[scalar-relativistic r²SCAN] single gas-phase pair of neutral Li and Tl atoms, pair potential normalized to the Coulomb repulsion of the bare nuclei, lowest electronic state obtained (remark: not checked against measurements): ratio of the interatomic potential to the unscreened nuclear Coulomb repulsion at 0.4 Å = 0.0892, ratio of the interatomic potential to the unscreened nuclear Coulomb repulsion at 0.45 Å = 0.0725, ratio of the interatomic potential to the unscreened nuclear Coulomb repulsion at 0.5 Å = 0.0596, ratio of the interatomic potential to the unscreened nuclear Coulomb repulsion at 0.6 Å = 0.0417
[r²SCAN molecular dynamics] clean GaP(110), recoil ejection of P from the surface, individual trajectory of phosphorus recoiling perpendicularly outward from 0.01 Å below the slab's highest atom, initial kinetic energy 8.15 eV, 3 P–Ga bonds to the surface, 0 K, 1.25 nm² cell: surface-normal KE of P (t = 7.69 fs) = 7.27 eV, surface-normal KE of P (t = 16.18 fs) = 5.36 eV, surface-normal KE of P (t = 24.52 fs) = 3.68 eV, surface-normal KE of P (t = 36.72 fs) = 2.27 eV, surface-normal KE of P (t = 51.26 fs) = 1.51 eV, surface-normal KE of P (t = 70.74 fs) = 1.07 eV
[r2SCAN meta-GGA] Gd,Si-codoped polar orthorhombic (Pca2_1) HfO2 with Gd on 6.25% and Si on 3.12% of the cation sites and compensating vacancies on 1.56% of the O sites, zero external stress, single Hf29Gd2SiO63 SQS cell, concerted ferroelectric switching by O migration across the cation layers via Pbcm (remark: the same calculation in r2SCAN+rVV10 missed its lab check; real films switch at far lower fields): Ec (intrinsic, max. path slope, forward) = 21.1 MV/cm, intrinsic Ec from the steepest slope of the path (backward) = 23.0 MV/cm
[LAK on r²SCAN geometries] amorphous InGaZnO4 of low density (5.53 g/cm³), O atom (bonded to 2 In, 1 Ga and 1 Zn; 3.73 Å from the defect) (the lower in coupling of 2 such) at interstitial H (charge +1; as a hydroxyl; nearest metals Zn at 2.3 Å, Zn at 2.4 Å, In at 2.5 Å, Ga at 2.7 Å and Ga at 3.4 Å) (remark: such values missed their lab check; a learned potential made the glass): oxygen-17 quadrupolar coupling C_Q = 2.61 MHz
[PBEsol ΔSCF on r²SCAN+rVV10 geometries] bare α-Al2O3 (0001) substrate, surface Al atom (bonded to 3 O, and to F of the adsorbate; 0.2 Å above the adsorbate-free surface's top heavy atom) beside intact adsorbed SF6, adsorption density 0.73 nm⁻² (remark: its lab check passed, but had no case like this; its calibration, in a metal, may not carry over): binding energy Eb of the aluminum 2p3/2 level with respect to the vacuum level of the surface without adsorbates (calibrated to one measured line) = 78.91 eV
[HSE06 on r²SCAN geometries] GaAs (F-43m) with Be on 6.25% of the Ga sites (1.4×10²¹ cm⁻³), periodic array of neutral dopants, at the undoped r2SCAN lattice, no spin-orbit coupling (remark: not checked against measurements): energy of the L-point electron valley measured from the conduction-band edge, without doping = 0.414 eV, doping-induced shift of the L valley relative to the conduction band edge = -0.044 eV
[r2SCAN meta-GGA] wurtzite beryllia in No. 186, F-on-O substitution adjacent to an interstitial H atom, most stable geometry for each charge state (remark: the pair may not be bound; not checked against measurements): relaxation volume in charge state +2 with the Fermi level at the valence band maximum = 7.6 Å³, defect relaxation volume in charge state +2 at EF = E_CBM = 23.4 Å³, dE_f/dε_∥ ((001) biaxial strain, tension positive, charge state +2, EF = E_VBM) = -38 meV/%, rate of change of the formation energy with uniaxial-stress tensile strain along [100], q = +2, Fermi energy at the valence band edge, lowest value over orientations = -27 meV/%, max. dE_f/dε over orientations (uniaxial stress ∥ [100], tensile ε > 0, q = +2, EF = E_VBM) = -8 meV/%
[rev-vdW-DF2//r²SCAN+rVV10] otherwise hydrogen-covered silicon (001)-(2×1) surface, reaction Si2H6(g) → SiH3* + SiH3* (dissociative adsorption) at the two atoms of one dimer (bare Si and bare Si), cell cross-section 2.36 nm² parallel to the surface (remark: not checked against measurements): reactant adsorption energy (negative if bound) = -0.43 eV, E_rxn (product vs. separated reactants) = -2.51 eV